DFT results

amorphous In-Ga-Zn oxide (In:Ga:Zn = 2:1:1), O atom (bonded to 1 In and 2 Ga; to 1 In, 2 Ga and 1 Zn without the defect; 2.46 Å from the defect) at an O vacancy holding two H (charge +2; as one H on metal and a hydroxyl; the missing O was bonded to 1 In, 1 Ga and 1 Zn; nearest metals Ga at 1.8 Å, Zn at 2.1 Å, In at 2.1 Å, Ga at 3.0 Å and Zn at 3.6 Å); DFT (r2SCAN) (remark: such values missed their lab check; a learned potential made the glass; includes a lasting rearrangement of the glass); C_Q (e²qQ/h) of ¹⁷O 4.77 MHz; quadrupolar asymmetry parameter η_Q 0.66
amorphous In-Zn oxide (In:Zn = 1:2), O atom (bonded to 4 Zn at 1.96 to 2.24 Å), defect-free, quenched sample 2; HSE06 on r2SCAN geometries (remark: such values missed their lab check; a learned potential made the glass); C_Q (e²qQ/h) of ¹⁷O -3.03 MHz
In-Ga-Zn oxide (amorphous, 1:2:1 metal atomic ratio), O atom (bonded to 1 In, 1 Ga and 2 Zn; 3.18 Å from the defect) at an O vacancy holding two H (charge +2; as one H on metal and a hydroxyl; the missing O was bonded to 1 In, 2 Ga and 1 Zn; nearest metals Zn at 1.8 Å, In at 2.0 Å, Ga at 2.4 Å, Ga at 2.8 Å and Ga at 3.2 Å); DFT (r2SCAN) (remark: such values missed their lab check; a learned potential made the glass; includes a lasting rearrangement of the glass); C_Q (e²qQ/h) of ¹⁷O 2.61 MHz; quadrupolar asymmetry parameter η_Q 0.50
amorphous In-Ga mixed oxide with a molar In-to-Ga ratio of 2:1, O atom (bonded to 4 In at 2.05 to 2.43 Å), undefected host, quenched structure no. 2; DFT (r2SCAN) (remark: such values missed their lab check; a learned potential made the glass); C_Q (e²qQ/h) of ¹⁷O -3.19 MHz; quadrupolar asymmetry parameter η_Q 0.85
In-Ga-Zn oxide (amorphous, 3:1:1 metal atomic ratio), O atom (bonded to 2 In, 1 Ga and 1 Zn; 2.64 Å from the defect) at an O vacancy holding one H (charge -1; as H on metal; the missing O was bonded to 2 In and 1 Zn; nearest metals In at 1.6 Å, In at 2.1 Å, In at 2.2 Å, Zn at 2.6 Å and Zn at 3.1 Å); HSE06 on r2SCAN geometries (remark: such values missed their lab check; a learned potential made the glass; it may ionize in a larger cell; metals trap two of the electrons, and in HSE06 such forms are almost never as stable as charge +1); C_Q (e²qQ/h) of ¹⁷O -0.79 MHz
In-Ga-Zn oxide (amorphous, 1:1:4 metal atomic ratio), O atom (bonded to 1 In and 3 Zn; to 1 In and 2 Zn without the defect; 3.30 Å from the defect) at interstitial H (charge +1; as a hydroxyl; nearest metals Zn at 2.3 Å, Ga at 2.4 Å, Ga at 2.7 Å, Zn at 2.8 Å and Zn at 3.2 Å); DFT (r2SCAN) (remark: such values missed their lab check; a learned potential made the glass; includes a lasting rearrangement of the glass); C_Q (e²qQ/h) of ¹⁷O 1.70 MHz; quadrupolar asymmetry parameter η_Q 0.58
InGaZnO4 (amorphous, low density, 5.24 g/cm³), O atom (bonded to 2 In and 1 Zn; 3.30 Å from the defect) at an O vacancy holding one H (charge -1; as H on metal; the missing O was bonded to 2 Ga and 1 Zn; nearest metals Zn at 1.5 Å, Ga at 1.7 Å, Ga at 2.1 Å, In at 3.3 Å and In at 3.8 Å); LAK on r2SCAN geometries (remark: such values missed their lab check; a learned potential made the glass; metals trap two of the electrons, and in HSE06 such forms are almost never as stable as charge +1); C_Q (e²qQ/h) of ¹⁷O 3.32 MHz
amorphous In-Ga-Zn oxide (In:Ga:Zn = 1:3:2), O atom (bonded to 1 In, 1 Ga and 1 Zn; to 1 In, 1 Ga and 2 Zn without the defect; 3.18 Å from the defect) at an O vacancy (charge 0; the missing O was bonded to 2 In and 1 Ga; nearest metals Ga at 1.6 Å, In at 1.7 Å, In at 2.2 Å, Zn at 2.7 Å and Ga at 2.7 Å); HSE06 on r2SCAN geometries (remark: such values missed their lab check; a learned potential made the glass); C_Q (e²qQ/h) of ¹⁷O 4.76 MHz
amorphous In-Zn mixed oxide with a molar In-to-Zn ratio of 1:5, O atom (bonded to 5 Zn; 3.92 Å from the defect) at an O vacancy holding one H (charge -1; as H on metal; the missing O was bonded to 4 Zn; nearest metals Zn at 1.8 Å, Zn at 1.9 Å, Zn at 2.1 Å, Zn at 2.7 Å and Zn at 3.1 Å); DFT (r2SCAN) (remark: such values missed their lab check; a learned potential made the glass; it may ionize in a larger cell; metals trap two of the electrons, and in HSE06 such forms are almost never as stable as charge +1); C_Q (e²qQ/h) of ¹⁷O -1.27 MHz; quadrupolar asymmetry parameter η_Q 0.80
In-Ga-Zn oxide (amorphous, 2:2:1 metal atomic ratio), O atom (bonded to 1 In and 2 Ga at 1.83 to 2.32 Å), undefected host, quenched structure no. 1; r2SCAN with semicore states (remark: such values missed their lab check; a learned potential made the glass); C_Q (e²qQ/h) of ¹⁷O 5.01 MHz
amorphous In-Ga mixed oxide with a molar In-to-Ga ratio of 1:5, O atom (bonded to 3 Ga; 3.92 Å from the defect) at interstitial H (charge +1; as a hydroxyl; nearest metals Ga at 2.4 Å, Ga at 2.5 Å, In at 2.7 Å, Ga at 2.8 Å and Ga at 3.0 Å); DFT (r2SCAN) (remark: such values missed their lab check; a learned potential made the glass); C_Q (e²qQ/h) of ¹⁷O 5.96 MHz; quadrupolar asymmetry parameter η_Q 0.53
amorphous In-Ga-Zn oxide (In:Ga:Zn = 1:1:2), O atom (bonded to 1 In and 2 Zn; 2.87 Å from the defect) at an O vacancy (charge 0; the missing O was bonded to 2 In and 2 Zn; nearest metals Zn at 1.7 Å, In at 1.8 Å, In at 2.5 Å, Zn at 2.6 Å and Zn at 3.5 Å); LAK on r2SCAN geometries (remark: such values missed their lab check; a learned potential made the glass); C_Q (e²qQ/h) of ¹⁷O 4.40 MHz
In-Ga-Zn oxide (amorphous, 3:1:2 metal atomic ratio), O atom (bonded to 2 In and 1 Ga; 3.46 Å from the defect) at an O vacancy (charge 0; the missing O was bonded to 2 In and 1 Ga; nearest metals In at 1.7 Å, In at 2.3 Å, Ga at 2.4 Å, Ga at 3.1 Å and Zn at 3.5 Å); LAK on r2SCAN geometries (remark: such values missed their lab check; a learned potential made the glass; it may ionize in a larger cell); C_Q (e²qQ/h) of ¹⁷O 5.93 MHz
In-Ga-Zn oxide (amorphous, 10:1:1 metal atomic ratio), O atom (bonded to 3 In; to 3 In and 1 Ga without the defect; 1.90 Å from the defect) at an O vacancy (charge +2; the missing O was bonded to 4 In; nearest metals In at 2.1 Å, In at 2.3 Å, In at 2.7 Å, In at 2.9 Å and In at 3.2 Å); LAK on r2SCAN geometries (remark: such values missed their lab check; a learned potential made the glass); C_Q (e²qQ/h) of ¹⁷O -2.90 MHz
In-Ga-Zn oxide (amorphous, 4:2:3 metal atomic ratio), O atom (bonded to 1 In, 2 Ga and 1 Zn at 1.91 to 2.31 Å), undefected host, quenched structure no. 3; HSE06 on r2SCAN geometries (remark: such values missed their lab check; a learned potential made the glass; the sign means little, as η is near 1); C_Q (e²qQ/h) of ¹⁷O 2.23 MHz
In-Ga-Zn oxide (amorphous, 5:1:6 metal atomic ratio), O atom (bonded to 1 In, 1 Ga and 1 Zn at 1.80 to 2.11 Å), undefected host, quenched structure no. 4; DFT (r2SCAN) (remark: such values missed their lab check; a learned potential made the glass); C_Q (e²qQ/h) of ¹⁷O 4.19 MHz; quadrupolar asymmetry parameter η_Q 0.55
In-Ga-Zn oxide (amorphous, 2:1:3 metal atomic ratio), O atom (bonded to 1 In, 1 Ga and 2 Zn; 3.90 Å from the defect) at interstitial H (charge -1; as a hydroxyl; nearest metals In at 2.5 Å, Zn at 2.7 Å, In at 2.8 Å, In at 2.8 Å and In at 3.1 Å); LAK on r2SCAN geometries (remark: such values missed their lab check; a learned potential made the glass; it may ionize in a larger cell; metals trap two of the electrons, and in HSE06 such forms are almost never as stable as charge +1; includes a lasting rearrangement of the glass); C_Q (e²qQ/h) of ¹⁷O 4.24 MHz
amorphous In-Zn oxide (In:Zn = 1:1), O atom (bonded to 1 In and 3 Zn; 3.38 Å from the defect) at an O vacancy (charge +2; the missing O was bonded to 1 In and 3 Zn; nearest metals Zn at 2.0 Å, Zn at 2.2 Å, Zn at 2.5 Å, In at 2.6 Å and Zn at 3.4 Å); LAK on r2SCAN geometries (remark: such values missed their lab check; a learned potential made the glass); C_Q (e²qQ/h) of ¹⁷O 2.40 MHz
amorphous In-Zn oxide (In:Zn = 5:1), O atom (bonded to 3 In and 1 Zn; 3.11 Å from the defect) at an O vacancy holding one H (charge +1; as H on metal; the missing O was bonded to 1 In and 2 Zn; nearest metals In at 1.8 Å, Zn at 2.1 Å, Zn at 2.7 Å, In at 3.6 Å and In at 3.6 Å); HSE06 on r2SCAN geometries (remark: such values missed their lab check; a learned potential made the glass); C_Q (e²qQ/h) of ¹⁷O -2.00 MHz
In-Ga-Zn oxide (amorphous, 5:1:3 metal atomic ratio), O atom (bonded to 1 In and 3 Zn at 1.97 to 2.18 Å), undefected host, quenched structure no. 3; r2SCAN with semicore states (remark: such values missed their lab check; a learned potential made the glass); C_Q (e²qQ/h) of ¹⁷O -4.21 MHz
In-Ga-Zn oxide (amorphous, 3:2:1 metal atomic ratio), O atom (bonded to 3 Ga; 3.71 Å from the defect) at an O vacancy (charge +2; the missing O was bonded to 4 In; nearest metals In at 2.4 Å, In at 2.6 Å, In at 2.6 Å, In at 2.7 Å and Ga at 3.8 Å); LAK on r2SCAN geometries (remark: such values missed their lab check; a learned potential made the glass); C_Q (e²qQ/h) of ¹⁷O 5.32 MHz
In2O3 in the amorphous phase, O atom (bonded to 4 In at 2.18 to 2.33 Å) (the lower in coupling of 2 such), undefected host, quenched structure no. 1; HSE06 on r2SCAN geometries (remark: such values missed their lab check; a learned potential made the glass; the sign means little, as η is near 1); C_Q (e²qQ/h) of ¹⁷O -2.88 MHz